Calculated properties

DFT (PBEsol) run on OH-terminated α-cristobalite SiO2(101) with 4.9 single Si-OH groups per nm², band of the Si-O stretch of OH bonded to Hf and Si (one mode per cell) at the reacting site after the step Ge-O-H* + Hf(NMe2)4 → Ge-O-Hf(NMe2)3* + HNMe2 (earlier: GeCl4 binds at O-H and loses Cl as HCl, then H2O replaces the grafted group's Cl with OH, releasing HCl (three times)), 1.6 nm² surface cell (remark: such values missed their lab check in r2SCAN+rVV10; the product may have lower forms) finished: band position (harmonic approximation) = 850 cm⁻¹